First-principles data

Mn<sub>2</sub>ZnTe<sub>3</sub> (space group P-3m1) | LDA | DOS near E<sub>F</sub> (about ±0.2 eV) 0.698 states/eV per atom | spin polarisation near the Fermi level -33.13 % | highest spin magnetic moment among all atomic sites 3.421 μ_B